Simulation summary

At the r2SCAN meta-GGA level, ScHfZn2 in P4/mmm shows a ΔH_f of -0.3 eV atom⁻¹.